Simulation summary

PBE run on YScGaN3 (P3m1), -0.75% biaxial strain in the (0001) plane finished: average volume per atom = 11.9 Å³/atom
MACE-MPA-0 (machine-learned potential) run on Ti4HgPbC2 (P-6m2), +1% biaxial strain in the (11-20) plane finished: average volume per atom = 15.6 Å³/atom
PET-OMAD-S (machine-learned potential) run on TiSi5C6 (P3m1) finished: average volume per atom = 10.8 Å³/atom
PBEsol run on ordered HgS0.5Te0.5 (P-4m2), +1% biaxial strain in the (001) plane finished: average volume per atom = 29.9 Å³/atom
rev-vdW-DF2 run on PtPdSe4 (P21/c) finished: average volume per atom = 22.3 Å³/atom
PET-OMat-S (machine-learned potential) run on La2YTaO7 (Cmmm) finished: average volume per atom = 15.0 Å³/atom
PBEsol run on GeSb2S4 (I-4m2) finished: average volume per atom = 22.4 Å³/atom
PET-MAD-S 1.6+D3(BJ) (machine-learned potential) run on Ga2AlP3 (P3m1) finished: average volume per atom = 20.0 Å³/atom